Computed values

Task: estimate the r2SCAN + SOC result for monoclinic Ag₂AsS₂ (space group Pc, #7).
Answer: valence-band spin splitting 0.00 meV and SOC-induced conduction-band spin splitting 0.00 meV

Task: estimate the r2SCAN + SOC result for triclinic C₂₄H₁₆Cl₂Cu₂N₂O₂ (space group P1̄, #2).
Answer: valence-band spin splitting 0.00 meV, VB spin-splitting coefficient α 0.00 eV Å, SOC-induced conduction-band spin splitting 0.00 meV and conduction-band spin-splitting constant α 0.00 eV Å

Task: estimate the r2SCAN + SOC result for monoclinic V₂O₃(SeO₃)₂ (space group P2₁/c, #14).
Answer: valence-band spin splitting 0.00 meV, VB spin-splitting coefficient α 0.00 eV Å, SOC-induced conduction-band spin splitting 0.00 meV and conduction-band spin-splitting constant α 0.00 eV Å

Q: What does r2SCAN + SOC give for tetragonal K₃PdCl₅ (space group P4/mbm, #127)?
A: The valence-band spin splitting is 0.00 meV, the VB spin-splitting coefficient α is 0.00 eV Å, the SOC-induced conduction-band spin splitting is 0.00 meV and the conduction-band spin-splitting constant α is 0.00 eV Å.

Task: estimate the r2SCAN + SOC result for Rb2NaAl2(PO4)3 (space group P21/c).
Answer: valence-band spin splitting 0.00 meV, VB spin-splitting coefficient α 0.00 eV Å, SOC-induced conduction-band spin splitting 0.00 meV and conduction-band spin-splitting constant α 0.00 eV Å

Q: What does r2SCAN + SOC give for La2MgHfO6 (space group P21/c)?
A: The valence-band spin splitting is 0.00 meV, the VB spin-splitting coefficient α is 0.00 eV Å, the SOC-induced conduction-band spin splitting is 0.00 meV and the conduction-band spin-splitting constant α is 0.00 eV Å.

Task: estimate the r2SCAN + SOC result for C4H4BrN2NaO3 (space group C2/c).
Answer: valence-band spin splitting 0.00 meV, VB spin-splitting coefficient α 0.00 eV Å, SOC-induced conduction-band spin splitting 0.00 meV and conduction-band spin-splitting constant α 0.00 eV Å

Q: What does r2SCAN + SOC give for monoclinic Cs₂ZnZr₂F₁₂·6H₂O (space group P2₁/c, #14)?
A: The valence-band spin splitting is 0.00 meV, the VB spin-splitting coefficient α is 0.00 eV Å, the SOC-induced conduction-band spin splitting is 0.00 meV and the conduction-band spin-splitting constant α is 0.00 eV Å.

Q: What does r2SCAN + SOC give for orthorhombic K₂Ge₃As₃ (space group Pnnm, #58)?
A: The valence-band spin splitting is 0.00 meV, the VB spin-splitting coefficient α is 0.00 eV Å, the SOC-induced conduction-band spin splitting is 0.00 meV and the conduction-band spin-splitting constant α is 0.00 eV Å.

Task: estimate the r2SCAN + SOC result for tetragonal PbZrO₃ (space group I4/mcm, #140).
Answer: valence-band spin splitting 0.00 meV, VB spin-splitting coefficient α 0.00 eV Å, SOC-induced conduction-band spin splitting 0.00 meV and conduction-band spin-splitting constant α 0.00 eV Å

Task: estimate the r2SCAN + SOC result for triclinic C₁₈H₁₆Cl₂N₄O₂S₂ (space group P1̄, #2).
Answer: valence-band spin splitting 0.00 meV, VB spin-splitting coefficient α 0.00 eV Å, SOC-induced conduction-band spin splitting 0.00 meV and conduction-band spin-splitting constant α 0.00 eV Å

Q: What does r2SCAN + SOC give for monoclinic Cs₂KAsO₄ (space group P2₁/m, #11)?
A: The valence-band spin splitting is 0.00 meV, the VB spin-splitting coefficient α is 0.00 eV Å, the SOC-induced conduction-band spin splitting is 0.00 meV and the conduction-band spin-splitting constant α is 0.00 eV Å.